Calculated properties

According to r2SCAN+rVV10, C14H6Ag2N2O10U (P-1, #2) has a nearest neighbours (C–H) of 1.08 Å, a nearest neighbours (C–O) of 1.23 Å, a nearest neighbours (C–N) of 1.33 Å, a nearest neighbours (U–O) of 1.77 Å and a nearest neighbours (Ag–O) of 2.22 Å.
At the r2SCAN+rVV10 level, C2H4N2O2 (P21/c, #14) shows a distance to the next valence band of 0.00 eV.
According to r2SCAN+rVV10, K2LiPSe4 (Fddd) has a distance to the next valence band of 0.00 eV.
At the HSE06 level, FrAuCl4 (C2/c, #15) shows a calculated band gap of 3.03 eV.
According to r2SCAN, Hf2CrSi2 (C2/m) has a states at Fermi level with spin-orbit coupling of 0.41 per eV per atom and a cohesive energy with spin-orbit coupling of 5.62 eV/atom.
According to r2SCAN, Pt12ZnSn3 (P4/mmm) has a reflectance (450 nm) of 61 %, a reflectance (550 nm) of 63 %, a reflectance (633 nm) of 63 % and a reflectance (650 nm) of 63 %.
At the r2SCAN level, MgPd9Bi2 (P4/mmm, #123) shows an energy of formation of -0.34 eV per atom.
According to r2SCAN, HfRh2Ir (P4/mmm, #123) has an interband ε2 (0.5 eV) of 31, an interband ε2 (0.75 eV) of 38, an interband ε2 (1 eV) of 44, an interband ε2 (1.25 eV) of 46, an interband ε2 (1.5 eV) of 34 and an interband ε2 (2 eV) of 22.
According to r2SCAN, Co2N (Cmmm) has a resistivity times mean free path along worst axis of 89.8 ×10⁻¹⁶ Ω m².
At the r2SCAN+rVV10 level, CaAtBr (C2/m, #12) shows a volume of 38.0 Å³ per atom.
At the r2SCAN+rVV10 level, NiTeSe (P3m1) shows a field gradient Vzz (Ni) of 1.21 ×10²¹ V/m², a field gradient's asymmetry (Ni) of 0.00, a quadrupole coupling size (Ni) of 4.75 MHz, a highest NQR line (Ni) of 2.38 MHz, a field gradient Vzz (Te) of 5.66 ×10²¹ V/m² and a field gradient's asymmetry (Te) of 0.00.
According to r2SCAN+U, PbCo3(P2O7)2 (P21/c, #14) has a bulk modulus of 99 GPa.